W6AgSe8 (R-3, #148); HSE; near-Fermi-level density of states (DOS, window half-width ≈ 0.4 eV) 0.364 states/eV per atom
Cu3Ag3Sn2In2 (Pm, #6); r²SCAN (remark: doubtful: the result may have an error that comes from the set-up or the analysis); mean first-shell distance at the In site 2.877 Å
HfZrTaSe6 (Cm, #8); optB88-vdW; near-Fermi-level density of states (DOS, window half-width ≈ 0.2 eV) 0.348 states/eV per atom
Na2AlScTe4 (P2/m, #10); r²SCAN (remark: doubtful: the gap is so narrow that the bands may be inverted); reciprocal of the direction-averaged inverse hole effective mass 0.304 m0
Mg2CoCuO6 (R3, #146); DFT-LDA (remark: doubtful: it includes the strain energy of another functional's geometry); formation energy -1.74 eV/atom
Cd6Se5Te (P-3m1, #164); r²SCAN; near-Fermi-level density of states (DOS, window half-width ≈ 0.4 eV) 0.140 states/eV per atom
Hf3GeSn2 (P3m1, #156); vdW-DF2; near-Fermi-level density of states (DOS, window half-width ≈ 0.4 eV) 0.925 states/eV per atom
InAl6Sb7 (R3), on the lattice of InGa6Sb7; HSEsol; calculated band gap 1.69 eV
Ga3AsBi2 (P4/mmm, #123); HSE; formation energy 0.16 eV/atom
PdAg6Au2In3 (P3m1, #156); GGA-PBEsol; calculated band gap 0.00 eV
Al3B2As5 (Imm2, #44), lattice fixed to that of Ga3B2As5; MS0; calculated minimum direct band gap 1.333 eV
MnCoNbSi2 (I-4m2); HSE (remark: not the ground state; doubtful: it includes the strain energy of another functional's geometry); formation energy -0.28 eV/atom